compound  space group  functional  remark  heat of formation [eV/atom]
Hg₆BeS₂Se₅  R3m, No. 160  LDA  doubtful: it includes the strain energy of another functional's geometry  -0.23
Ti₃Al₅  Pmm2, No. 25  PET-MAD-S 1.6 (machine-learned potential)  -  -0.28
Sc₃Pt₂  P3̄m1, No. 164  rSCAN  -  -1.17
TaCu3Al2  P4/mmm  optPBE-vdW  -  -0.13
AgAlS₂  P4₂/m, No. 84  TPSS  -  -0.70
CsSnTlCl6  P312  r2SCAN+SOC  -  -1.28
SrCaBi2F10  C2  r2SCAN  -  -3.27
PdSi₂  Fm3̄m, No. 225  r2SCAN  -  -0.15
TaVCSi  P-3m1  optB88-vdW  -  -0.52
WSn₃S₆Te₂  P3m1, No. 156  optB86b-vdW  doubtful: it includes the strain energy of another functional's geometry  -0.25
LaCuBi₂  P4/nmm, No. 129  vdW-DF-cx  doubtful: it includes the strain energy of another functional's geometry  -0.59
MoTi₂Al  Fm3̄m, No. 225  HSE06  doubtful: it includes the strain energy of another functional's geometry  -0.36
NiCuAl  Cmcm  r2SCAN  -  -0.42
MgAl2SnO6  R3  LDA  doubtful: it includes the strain energy of another functional's geometry  -2.89
Cu₂ZnI₂Cl₂  Cmm2, No. 35  r2SCAN+SOC  -  -0.71
ordered Ba₂Si₀.₅Ge₀.₅S₂Se₂  Pm, No. 6  vdW-DF-cx  doubtful: it includes the strain energy of another functional's geometry  -1.60